First-principles data

1. monoclinic Mg4 Pb1 S2 Se2 Te1 (#8): PET-OMAD-S (machine-learned potential) arithmetic mean of the Voigt and Reuss shear moduli 30.13 GPa, E_VRH 75.96 GPa, highest zone-center phonon frequency of the computed cell 298.1 cm^-1, mixing energy relative to PbMg₄S₃Se₂ and PbMg₄Te₃Se₂ in the C2/m structure 8.151 meV/atom, isotropic Poisson ratio (VRH) 0.261, vL (polycrystal) 4.349 km s⁻¹
2. TiTaIn2 (P4/mmm): MACE-MPA-0 (machine-learned potential) arithmetic mean of the Voigt and Reuss shear moduli 53.06 GPa, E_VRH 139.7 GPa, elastic tensor component C11 229.1 GPa, elastic tensor component C12 70.93 GPa, elastic tensor component C13 91.74 GPa, elastic tensor component C33 178.0 GPa
3. tetragonal Ba1 Bi1 F1 Mg1 (#129): DFT (PBEsol) arithmetic mean of the Voigt and Reuss shear moduli 23.72 GPa, E_VRH 59.36 GPa, elastic tensor component C11 84.52 GPa, elastic tensor component C12 18.55 GPa, elastic tensor component C13 29.29 GPa
4. Pd10ZnHg (C2/m): MACE-MPA-0 (machine-learned potential) arithmetic mean of the Voigt and Reuss shear moduli 41.62 GPa, E_VRH 113.8 GPa, highest zone-center phonon frequency of the computed cell 198.2 cm^-1, mixing energy relative to Pd₅Zn and Pd₅Hg in the C2/m structure 0.911 meV/atom, isotropic Poisson ratio (VRH) 0.367, vL (polycrystal) 4.122 km s⁻¹
5. rhombohedral As4 Hg1 In4 Te1 (#160): SevenNet-l3i5+D3(BJ) (machine-learned potential) arithmetic mean of the Voigt and Reuss shear moduli 15.06 GPa, E_VRH 41.04 GPa, elastic tensor component C11 75.32 GPa, elastic tensor component C12 39.09 GPa, elastic tensor component C13 34.75 GPa, elastic tensor component C33 80.45 GPa
6. tetragonal Fe2 P2 Y1 (#139): PET-OMat-S (machine-learned potential) arithmetic mean of the Voigt and Reuss shear moduli 108.1 GPa, E_VRH 259.8 GPa, elastic tensor component C11 318.3 GPa, elastic tensor component C12 109.5 GPa, elastic tensor component C13 75.20 GPa, elastic tensor component C33 195.8 GPa
7. GaAl4N5 (I-4): DFT (PBEsol) arithmetic mean of the Voigt and Reuss shear moduli 115.7 GPa, E_VRH 290.6 GPa, elastic tensor component C11 321.9 GPa, elastic tensor component C12 116.4 GPa, elastic tensor component C13 155.3 GPa, elastic tensor component C33 283.5 GPa
8. Ca2NiAuN (P4/mmm): HSE06 hybrid DFT arithmetic mean of the Voigt and Reuss shear moduli 41.60 GPa, E_VRH 106.1 GPa, elastic tensor component C11 133.0 GPa, elastic tensor component C12 31.12 GPa, elastic tensor component C13 47.66 GPa, elastic tensor component C33 211.9 GPa
9. orthorhombic Cd1 Mg1 Se2 Te4 Zn4 (#21): PET-OMAD-S (machine-learned potential) arithmetic mean of the Voigt and Reuss shear moduli 19.56 GPa, E_VRH 51.67 GPa, highest zone-center phonon frequency of the computed cell 284.0 cm^-1, mixing energy relative to CdZn₂SeTe₂ and MgZn₂SeTe₂ in the I4̄m2 structure -0.051 meV/atom, isotropic Poisson ratio (VRH) 0.321, vL (polycrystal) 3.735 km s⁻¹
10. tetragonal Al1 Ga2 In1 Sb4 (#82): PET-OMAD-S (machine-learned potential) arithmetic mean of the Voigt and Reuss shear moduli 24.89 GPa, E_VRH 63.51 GPa, elastic tensor component C11 68.78 GPa, elastic tensor component C12 36.44 GPa, elastic tensor component C13 36.25 GPa, elastic tensor component C33 69.46 GPa
11. hexagonal Ag1 K1 Te1 (#194): SevenNet-l3i5 (machine-learned potential) arithmetic mean of the Voigt and Reuss shear moduli 11.74 GPa, E_VRH 29.96 GPa, elastic tensor component C11 61.51 GPa, elastic tensor component C12 28.89 GPa, elastic tensor component C13 9.65 GPa, elastic tensor component C33 20.31 GPa
12. rhombohedral Na1 Rh1 Se2 (#166): MACE-MPA-0 (machine-learned potential) arithmetic mean of the Voigt and Reuss shear moduli 20.90 GPa, E_VRH 53.83 GPa, elastic tensor component C11 102.8 GPa, elastic tensor component C12 41.09 GPa, elastic tensor component C13 24.29 GPa, elastic tensor component C33 41.78 GPa
13. Mg4Rh3Cu (R-3m): PET-OMat-S (machine-learned potential) arithmetic mean of the Voigt and Reuss shear moduli 53.05 GPa, E_VRH 136.0 GPa, elastic tensor component C11 186.3 GPa, elastic tensor component C12 69.74 GPa, elastic tensor component C13 54.15 GPa, elastic tensor component C33 206.0 GPa
14. hexagonal C4 Hf1 Si1 Ti6 (#187): PET-MAD-S 1.6 (machine-learned potential) arithmetic mean of the Voigt and Reuss shear moduli 94.14 GPa, E_VRH 235.3 GPa, elastic tensor component C11 300.6 GPa, elastic tensor component C12 94.24 GPa, elastic tensor component C13 85.04 GPa, elastic tensor component C33 280.8 GPa
15. rhombohedral Hf1 N2 Sc2 (#166): PET-MAD-S 1.6 (machine-learned potential) arithmetic mean of the Voigt and Reuss shear moduli 77.34 GPa, E_VRH 194.0 GPa, elastic tensor component C11 310.7 GPa, elastic tensor component C12 67.72 GPa, elastic tensor component C13 42.73 GPa, elastic tensor component C33 264.0 GPa
16. Ti4Mo3Rh (Pmmm): MACE-MPA-0 (machine-learned potential) arithmetic mean of the Voigt and Reuss shear moduli 40.10 GPa, E_VRH 110.7 GPa, isotropic Poisson ratio (VRH) 0.380, vL (polycrystal) 5.164 km s⁻¹, transverse wave speed cT in a polycrystalline solid 2.273 km s⁻¹, ΘD (elastic) 305.9 K